Simulation summary

| Formula | Symmetry | Method | Main component V<sub>zz</sub> of the EFG tensor at Si [×10²¹ V/m²] | η<sub>Q</sub>(Si) |
|---|---|---|---|---|
| Y<sub>2</sub>Cu<sub>3</sub>Si | No. 25 | r2SCAN | 3.16 | 0.48 |